hybrid DFT (HSE06) predicts that Cd3Mn3S2Se4 (P-3m1) (remark: not the ground state; doubtful) has a calculated E_g of 0.52 eV.